Simulation summary

With r2SCAN molecular dynamics, we obtain for a recoiling As atom in AlAs [F-43m] (bonded to 4 Al, 144-atom cell at 0 K, kicked along [0.75 0.4 1], 54° from pointing at a bonded neighbour, on a line that passes 1.4 Å from the As atom 3.8 Å ahead) (remark: not checked against measurements; from the kinematics of one head-on collision with a free atom) a minimum Xe ion energy to give the threshold recoil (for any lasting damage) of 17.7 eV and a minimum electron energy to give the threshold recoil (for any lasting damage) of 402 keV. Calculations on a primary knock-on phosphorus atom in GaP [F-43m] (struck atom bonded to 4 Ga, 144 atoms per cell, 0 K, momentum transfer along [0.17 -1 0.01], 48° off the direction to a bonded atom, Ga lying 4.2 Å downrange at a lateral offset of 1.6 Å) with r2SCAN molecular dynamics (remark: not checked against measurements; from the kinematics of one head-on collision with a free atom) yield a minimum Xe ion energy to give the threshold recoil (for any lasting damage) of 26.5 eV and a minimum electron energy to give the threshold recoil (for any lasting damage) of 194 keV. Calculations on a primary knock-on tungsten atom in WS₂ (2H polytype, 6-fold S-coordinated, 150-atom supercell at 0 K, r2SCAN+rVV10 lattice constants, recoil ~3° off a bond axis, pointing away from that neighbour, 42° from the nearest bond direction, 47° from the c axis, impact parameter 1.3 Å to the S atom 3.8 Å ahead) with r2SCAN molecular dynamics (remark: not checked against measurements; from the kinematics of one head-on collision with a free atom) yield a minimum Xe ion energy to give the threshold recoil (for any lasting damage) of 20.3 eV and a minimum electron energy to give the threshold recoil (for any lasting damage) of 885 keV.